hybrid DFT (HSE06) run on SrO4 in C2/c finished: formation energy per atom = -0.8 eV atom⁻¹
rev-vdW-DF2 run on cubic SnCuRhMg in F-43m finished: formation energy per atom = -0.3 eV atom⁻¹
PET-OMat-S (machine-learned potential) run on monoclinic Sn3STe2 in Cm finished: G_Hill = 15.42 GPa, polycrystalline Young's modulus (Hill) = 39.35 GPa, Poisson's ratio from the Hill-averaged bulk and shear moduli = 0.276, longitudinal acoustic velocity (polycrystalline average) = 2.921 km/s, speed of sound (shear waves, polycrystal) = 1.625 km/s, Debye temperature (elastic) = 172.4 K
DFT (r2SCAN) run on orthorhombic TiSi3O8 in Cmmm finished: G_Hill = 186.4 GPa, polycrystalline Young's modulus (Hill) = 460.0 GPa, Poisson's ratio from the Hill-averaged bulk and shear moduli = 0.234, longitudinal acoustic velocity (polycrystalline average) = 11.22 km/s, speed of sound (shear waves, polycrystal) = 6.614 km/s
hybrid DFT (HSE06) run on monoclinic Mg3CaSe4 in Cm, -2.4% uniaxial strain parallel to [010] finished: calculated direct band gap = 3.555 eV
DFT-PBEsol run on PdInSn in Ima2 (remark: without LO-TO splitting) finished: maximum zone-center phonon frequency (no LO-TO splitting) = 204 cm-1
PET-OMAD-S+D3(BJ) (machine-learned potential) run on orthorhombic SrO4Br2 in Ccce, same cell size and shape as SrO4Cl2 finished: minimum optical phonon frequency ω_min at the Γ point (imaginary modes negative) = 57.43 cm-1
DFT-PBEsol run on GeC2Si5 in I-4 finished: volume = 15 Å3/atom
PET-MAD-S 1.6 (machine-learned potential) run on cubic PtMgLiP in F-43m finished: formation energy per atom = -0.6 eV atom⁻¹
DFT (r2SCAN) run on SrCr2C2 in I4/mmm finished: magnetic moment per atom = 0.8 μB per atom
DFT-PBEsol run on tetragonal NbHf2LaO8 in I-4 finished: total (electronic + ionic) dielectric constant = 36
optB88-vdW run on hexagonal CoIrTa in P63/mmc finished: minimum optical phonon frequency ω_min at the Γ point (imaginary modes negative) = 108.2 cm-1
hybrid DFT (HSE06) run on Fe3N2 in I4/mmm, +1.5% uniaxial strain along [100] (remark: not the ground state) finished: volume = 11 Å3/atom
DFT-PBEsol run on Sr2CoZnO2Se2 in P3m1, -1% uniaxial strain along [11-20] (remark: not the ground state; doubtful: the k-mesh, or the interpolation on it, may be too coarse) finished: largest local magnetic moment (spin contribution) = 2.108 μB
DFT (r2SCAN) run on In2Al4P3Sb3 in P3m1, on the lattice of In2Ga4P3Sb3 (remark: without LO-TO splitting) finished: maximum zone-center phonon frequency (no LO-TO splitting) = 451 cm-1
DFT (r2SCAN) run on trigonal SnInSb in P3m1, +0.75% uniaxial strain parallel to [0001] (remark: without LO-TO splitting) finished: maximum zone-center phonon frequency (no LO-TO splitting) = 126 cm-1